Calculated properties

When the (001) surface of tetragonal Hf₁₆NiAg₈Te₇ (space group P4mm) (slab: large) is calculated with DFT-r2SCAN, the E_ads of CH₃ (r2SCAN) is 0.27 eV. When triclinic La₂Ru₂Ga₃ (space group P-1) is calculated with DFT-r2SCAN (remark: +0.37 eV on another face), the E_ads of CH₃ (r2SCAN) is 0.13 eV. When trigonal Co₂GaGe₂ (space group P-3m1) (slab: large) is calculated with DFT-r2SCAN (remark: +0.74 eV on another face), the E_ads of CH₃ (r2SCAN) is 0.53 eV. We ran DFT-r2SCAN on the (010) surface of orthorhombic Hf₄NiAg₂Te (space group Cmcm) (slab: large) and found that its E_ads of CH₃ (r2SCAN) is 0.66 eV.